{"formula": "CaMgSn", "sg": "Pnma", "case": "Cd substituting for Mg, 25% Cd", "xc": "HSE06", "density of states within about 0.4 eV of the Fermi energy [states/eV per atom]": 0.109}
{"formula": "rhombohedral Ru3Te8", "sg": "R-3", "case": "neutral ruthenium interstitial (Ru(i)), supercell size: 33 atoms, chemical potential limit: Ru-rich", "xc": "PBEsol", "E_f [eV]": -1.55}
{"formula": "monoclinic Pb3Zn2S5", "sg": "C2/m", "case": "(010) facet, 8.2 Å thick", "xc": "r²SCAN+rVV10", "EA [eV]": 3.33}
{"formula": "Sc4Ir3", "sg": "R-3m", "xc": "PET-OMat-S (machine-learned potential)", "bulk modulus K [GPa]": 127}
{"formula": "hexagonal Cs2Ni3S4", "sg": "P63/mmc", "case": "selenium-on-sulfur substitution (SeS) (site 1 of 2), 1-in-16 replacement", "xc": "LDA", "remark": "doubtful: it includes the strain energy of another functional's geometry", "substitutional energy [eV]": 0.87}
{"formula": "Co4Pd3Mn2", "sg": "C2/m", "xc": "PBEsol+DMFT", "maximum long-time d-shell magnetic moment in the paramagnetic phase [Bohr magnetons]": 3.640, "largest instantaneous d-electron local moment [Bohr magnetons]": 3.784}
{"formula": "orthorhombic Au4InSn2", "sg": "Pbam", "case": "silver-on-gold substitution (AgAu) (next to 2 Au, 2 In and 3 Sn), 1-in-16 replacement", "xc": "HSE06", "substitutional energy [eV]": 0.38}
{"formula": "ScNi2Ga", "sg": "Fm-3m", "case": "neutral Ni vacancy, 32-atom cell, from the pure elements", "xc": "LDA", "remark": "doubtful: it includes the strain energy of another functional's geometry", "E_f [eV]": 0.72}
{"formula": "rhombohedral Hf2V3Pt", "sg": "R-3m", "case": "neutral platinum vacancy defect (Va(Pt)), periodic cell with 24 atoms", "xc": "PBEsol", "density of states within about 0.4 eV of the Fermi energy [states/eV per atom]": 1.073}
{"formula": "WRhNi6", "sg": "I4/mmm", "case": "(100) surface, 9.1 Å film", "xc": "LDA", "remark": "doubtful: it includes the strain energy of another functional's geometry", "surface energy per unit area [J m⁻²]": 3.14}
{"formula": "tetragonal Rb2CuAuCl6", "sg": "I4/mmm", "case": "(100) facet, 3.5 Å thick", "xc": "LDA", "work function φ [eV]": 5.22}
{"formula": "trigonal K2PdNiH6", "sg": "P-3m1", "case": "(11-20) facet, 11.2 Å thick", "xc": "HSE06", "remark": "doubtful: it includes the strain energy of another functional's geometry", "surface energy per unit area [J m⁻²]": 0.33}
{"formula": "monoclinic Hf5Ta2C7", "sg": "C2/m", "case": "nitrogen-on-carbon substitution (NC) (site 4 of 4), 1-in-21 replacement", "xc": "r²SCAN+rVV10", "remark": "doubtful: it includes the strain energy of another functional's geometry", "substitutional energy [eV]": -1.96}
{"formula": "cubic DyTl3", "sg": "Pm-3m", "case": "cadmium-on-thallium substitution (CdTl), 1-in-24 replacement", "xc": "HSE06", "remark": "doubtful: it includes the strain energy of another functional's geometry", "substitutional energy [eV]": -7.09}
{"formula": "ZrNbSnS6", "sg": "P3m1", "case": "As substituting for S (site 5 of 6), 1 in 24", "xc": "rev-vdW-DF2", "density of states within about 0.4 eV of the Fermi energy [states/eV per atom]": 0.337}
{"formula": "haydeeite (MgH6Cu3O6Cl2)", "case": "neutral magnesium-on-copper antisite (MgCu), vs. pure elements, 36 atoms/cell", "xc": "PBEsol", "E_f [eV]": -4.44}